rutile GeO2 (P42/mnm), Cr on Ge's site, charge 0, spin 1, about D2h symmetry, nucleus: Ge with 6 O at 1.88 to 1.92 Å, 3.43 Å from the atom with the most spin, mean of 4 alike by r2SCAN on HSE06 geometries → ⁷³Ge quadrupolar coupling constant 15.4 MHz, spin-up minus spin-down electron count in the atom's Voronoi cell 0.002 electrons